PBEsol gives K2ScCl5 in P4/mmm an average volume per atom of 30.4 A^3/atom. r²SCAN gives FeSi-type PtAl (+2.4% uniaxial strain along [111]) an average volume per atom of 14.6 A^3/atom.